Within scalar-relativistic r2SCAN, a two-atom system of uncharged Tc and Re in free space (lowest electronic state found, classical scattering by the repulsive part of the potential, Tc striking Re at rest, by laboratory energy) (remark: not checked against measurements) is found to have a −(1/N)(dE/dx)_n at E = 153 eV of 323 eV Å², a −(1/N)(dE/dx)_n at E = 458 eV of 666 eV Å², a −(1/N)(dE/dx)_n at E = 1526 eV of 1340 eV Å² and a −(1/N)(dE/dx)_n at E = 4577 eV of 2260 eV Å².